Calculated properties

According to r2SCAN+rVV10, monoclinic ZrTiSSe$_{3}$ (space group Pm, #6) (+1% uniaxial strain along [001]) has a cell parameter a of 6.047 Å, a b-axis lattice constant of 3.635 Å, a cell parameter along the c axis of 6.375 Å, a ρ of 4.835 g cm⁻³, an average nearest-neighbor distance ⟨d$_{NN}$⟩ of 2.534 Å and a shortest S–neighbor distance in the first coordination shell of 2.449 Å.